rVV10 run on monoclinic CaCl2O2Pb2 (C2/m), 2D form, 1 layer finished: electron effective mass = 0.43 mₑ
PBEsol run on SrCl4 (P-1) (remark: doubtful) finished: electron effective mass = 1.32 mₑ
PBEsol run on orthorhombic GePb2Se4 (Ama2) finished: electron effective mass = 0.34 mₑ
PBEsol run on monoclinic CdMgSSe3Zn2 (Cm) finished: electron effective mass = 0.11 mₑ
r2SCAN run on orthorhombic BCuSe2 (Pna2_1) finished: electron effective mass = 0.53 mₑ
r2SCAN run on In4Al2P3Sb2As (R3) (remark: doubtful: the gap is so narrow that the bands may be inverted) finished: electron effective mass = 0.09 mₑ
r2SCAN run on ScCuSnS3 (Cmc21) finished: electron effective mass = 0.75 mₑ
PBEsol run on trigonal GaO3Si (P-31m) finished: electron effective mass = 0.39 mₑ
rSCAN run on monoclinic MgY2Te4 (magnesium yttrium telluride) (C2/m) (remark: doubtful) finished: electron effective mass = 0.48 mₑ
r2SCAN run on triclinic Cu4MoW3O14 (copper molybdenum tungsten oxide) (P1) (remark: doubtful) finished: electron effective mass = 3.53 mₑ
HSE06 run on IrI3 (C2/m) (remark: doubtful) finished: electron effective mass = 1.08 mₑ
HISS+SOC run on Sr2ScBiO6 (P21/c) (remark: doubtful) finished: electron effective mass = 0.64 mₑ
rev-vdW-DF2 run on monoclinic In2SSb2Se (Pm) finished: electron effective mass = 0.90 mₑ
r2SCAN+rVV10 run on monoclinic Mg2VI6 (magnesium vanadium iodide) (C2/m), 2D form, 1 layer finished: electron effective mass = 1.53 mₑ
SCAN run on rhombohedral La2YLuO6 (lanthanum yttrium lutetium oxide) (R3) finished: electron effective mass = 0.58 mₑ
mTASK run on MgInSiN3 (Cc) finished: electron effective mass = 0.32 mₑ
rev-vdW-DF2 run on AlGa3TeSeS2 (Cm) (remark: doubtful) finished: electron effective mass = 0.35 mₑ
PBEsol run on monoclinic MgZnW2O8 (magnesium zinc tungsten oxide) (P2) finished: electron effective mass = 1.72 mₑ
r2SCAN run on monoclinic AsB4BiPSb (Pm) (remark: doubtful) finished: electron effective mass = 0.31 mₑ
r2SCAN run on K2MnI5 (I4mm) (remark: doubtful) finished: electron effective mass = 1.24 mₑ
TM run on monoclinic Cs2LaBiSe4 (cesium lanthanum bismuth selenide) (P2/m) finished: electron effective mass = 0.34 mₑ
rev-vdW-DF2 run on trigonal Al4Cl4SSe3 (P3m1) finished: electron effective mass = 0.27 mₑ
r2SCAN run on cubic SrCaSi (strontium calcium silicide) (F-43m) finished: electron effective mass = 0.53 mₑ
LDA run on tetragonal intermetallic Ti2RuPtBi2 (I-42d) (remark: doubtful) finished: electron effective mass = 0.67 mₑ